With HSE06 hybrid DFT, we obtain for a thin (100)-oriented layer of In$_{2}$Pd$_{2}$Zn (about 10 Å thick (on the ordered crystal's own axes), with Mg for the outermost In) a density of states within about 0.2 eV of the Fermi level of 0.255 states/eV per atom.
Calculations on Co$_{3}$V (Pm-3m) with r2SCAN+SOC yield a density of states within about 0.4 eV of the Fermi level of 0.793 states/eV per atom.
Calculations on a (100)-oriented surface of AgLaZn$_{2}$ (Pnma) (10.5 Å film) with SevenNet-l3i5 (machine-learned potential) yield a surface energy of 0.67 J/m².
With r2SCAN meta-GGA, we obtain for Au$_{4}$BiPd$_{4}$ (I4/mmm) an energy of formation of -0.12 eV per atom.
With vdW-DF2, we obtain for a Sc substitutional on Ti ($\mathrm{Sc_{Ti}}$) in full-Heusler Co$_{2}$GaTi (1 in 8) a density of states within about 0.4 eV of the Fermi level of 0.572 states/eV per atom, a spin polarisation near the Fermi level of 43.24 %, a net spin moment of the cell of 6.934 μB and a largest spin moment on one atom of 0.521 μB.
Calculations on a 2D form of SSeZr (Pmn2$_{1}$) (2 layers) with rVV10 (remark: doubtful) yield an electron affinity of 5.31 eV.
With DFT (PBEsol), we obtain for a (110)-oriented surface of HfInNiPt (F-43m) (4.5 Å film) a density of states within about 0.2 eV of the Fermi level of 0.810 states/eV per atom.
Calculations on a P substitutional on S ($\mathrm{P_{S}}$) (site 3 of 5) in S$_{5}$Te$_{2}$Zn$_{7}$ (P1) (1 in 10) with mBEEF (remark: doubtful: it includes the strain energy of another functional's geometry) yield a substitution energy of 2.02 eV.
Calculations on Si substituting for Sb in half-Heusler ErNiSb (F-43m) (1 in 8) with HISS (remark: doubtful: the run may have ended in a false, metastable or unconverged electronic or spin state) yield a density of states within about 0.4 eV of the Fermi level of 0.258 states/eV per atom, a spin polarisation near the Fermi level of -57.12 % and a net spin moment of the cell of 24.28 μB.
With r2SCAN+D3(BJ), we obtain for BrIZr (Cm) a shear modulus (Hill average) of 16.07 GPa, a Young's modulus (Hill average) of 39.76 GPa and a Poisson's ratio (Hill average) of 0.237.
Calculations on TiNbMo2Al12 (I4/mmm) with OFR2 yield a density of states within about 0.4 eV of the Fermi level of 0.370 states/eV per atom.
With PET-OMat-S (machine-learned potential), we obtain for AsN$_{2}$SZr$_{4}$ (P-6m2) a bulk modulus of 165 GPa.
With HSE06 hybrid DFT, we obtain for a (0001)-oriented surface of GaRhZn$_{2}$ (P6$_{3}$/mmc) (11.9 Å film) (remark: doubtful: it includes the strain energy of another functional's geometry) a surface energy of 1.15 J/m².
Calculations on a (11-20)-oriented surface of AsIn$_{4}$P$_{3}$ (R3m) (8.4 Å film) with MACE-MPA-0+D3(BJ) (machine-learned potential) yield a surface energy of 0.72 J/m².
Calculations on SnPtTe4 (P-1) with rev-vdW-DF2 yield a lattice constant a of 4.100 Å, a lattice constant b of 6.420 Å, a lattice constant c of 7.076 Å, a density of 7.897 g/cm³, a mean distance to the nearest neighbour of 2.762 Å and a mean distance from Te to its 3 nearest neighbours of 2.849 Å.
With HSE06 hybrid DFT, we obtain for a Rb substitutional on Cs ($\mathrm{Rb_{Cs}}$) in Cl$_{2}$Cs$_{2}$F$_{4}$Pt (I4/mmm) (1 in 8) (remark: doubtful: it includes the strain energy of another functional's geometry) a substitution energy of 0.15 eV.
Calculations on an Al substitutional on Ga ($\mathrm{Al_{Ga}}$) (site 2 of 3) in AuCa$_{2}$Ga$_{4}$Pd$_{3}$ (C222) (1 in 12) with DFT (PBEsol) yield a substitution energy of -0.17 eV.
With HSE06 hybrid DFT, we obtain for Co$_{3}$Ti$_{2}$Y (P4/mmm) a density of states within about 0.4 eV of the Fermi level of 0.353 states/eV per atom.
With PBEsol+DMFT, we obtain for a Ru substitutional on Zn ($\mathrm{Ru_{Zn}}$) in kesterite copper zinc germanium sulfide (1 in 4) a largest lasting moment of a d shell in the paramagnet of 1.455 μB and a largest instantaneous moment of a d shell of 1.938 μB.
With N12, we obtain for the (001) surface of Mg5ZnGa6 (Immm) (12.7 Å film) (remark: doubtful) a density of states within about 0.2 eV of the Fermi level of 0.365 states/eV per atom.
Calculations on a (100)-oriented surface of BaBiLa (I4/mmm) (7.4 Å film) with r2SCAN+D4+SOC yield a density of states within about 0.2 eV of the Fermi level of 1.075 states/eV per atom.
Calculations on a Cl substitutional on O ($\mathrm{Cl_{O}}$) (6-fold site) in Na$_{4}$NpO$_{5}$ (I4/m) (1 in 15) with PBEsol+U (remark: doubtful: the run may have ended in a false, metastable or unconverged electronic or spin state) yield a calculated widest gap near the Fermi level of 1.558 eV and a calculated gap between filled and empty levels of 0.000 eV.
Calculations on a (11-20)-oriented surface of AlCuPt (P-3m1) (4.2 Å film) with r2SCAN meta-GGA (remark: doubtful) yield a density of states within about 0.2 eV of the Fermi level of 0.417 states/eV per atom.
Calculations on Cs$_{2}$O$_{13}$V$_{5}$ (I4mm) with SOGGA11 yield a largest spin moment on one atom of 0.665 μB.
Calculations on Ni$_{2}$SbSc (P6$_{3}$/mmc) with PET-OMat-S (machine-learned potential) yield an elastic constant C44 of 52.27 GPa, a Poisson's ratio (Hill average) of 0.323, a longitudinal speed of sound in a polycrystal of 5.121 km/s, a transverse speed of sound in a polycrystal of 2.618 km/s and an elastic Debye temperature of 346.9 K.
Calculations on AlSiTe (R-3m) with HSE06 hybrid DFT yield a mean electron mass of 1.04 electron masses.
With DFT (PBEsol), we obtain for the (010) surface of Cs2Ge3Te5 (C2/m) (6.5 Å film) a calculated band gap of 0.00 eV.
Calculations on a (010)-oriented surface of Cd$_{5}$S$_{3}$SeTe (Imm2) (8.5 Å film) with DFT-LDA yield an ionization potential of 5.49 eV.
With r2SCAN meta-GGA, we obtain for a (010)-oriented surface of InPt$_{5}$ (Cmmm) (11.9 Å film) a density of states within about 0.2 eV of the Fermi level of 0.898 states/eV per atom.
Calculations on a (11-20)-oriented surface of Co$_{3}$FeNi$_{3}$ (R3m) (4.9 Å film) with r2SCAN meta-GGA yield a work function of 4.41 eV.
With DFT (PBEsol), we obtain for AlZr$_{5}$ (P-62m) a density of states within about 0.4 eV of the Fermi level of 0.972 states/eV per atom.
With vdW-DF3-opt2, we obtain for As substituting for Te (site 4 of 8) in Hg7ZnTe8 (Pm) (1 in 16) (remark: doubtful: it includes the strain energy of another functional's geometry) a substitution energy of 0.75 eV.